Simulation summary

- Ruddlesden-Popper Ca3Ti2O7: GGA-PBEsol rigidity modulus 75 GPa, modulus of elasticity 194 GPa
- orthorhombic Ca2VO4Br (Pbcm): r²SCAN r2SCAN high-frequency relative permittivity 3.58